Computed values

Compound & Space group & System & Functional & Result \\
\hline
ordered Cs0.2K0.4Rb0.4F & No. 12 & -1% uniaxial strain along [001] & PBEsol & lowest optical-branch frequency at the BZ center (negative for an imaginary mode) 48.15 1/cm; relative permittivity ε_r (electronic contribution, averaged over directions) 2.178; isotropically averaged refractive index n(λ → ∞) 1.476 \\
TiSn2Se6 & No. 12 & on the lattice of HfSn2Se6 & r2SCAN+D3(BJ) & lowest optical-branch frequency at the BZ center (negative for an imaginary mode) -108.3 1/cm \\